First-principles data

GGA-PBEsol predicts that RuRhFe2P4 (Pm) has a mean separation ⟨d⟩ between iron and its 10 closest neighbors of 2.463 Å.